crystal  space group  method  theoretical energy gap [eV]
MoGeAs  Cm  HSE06  0.16
InGe2As  Pmn21  HSE06  0.40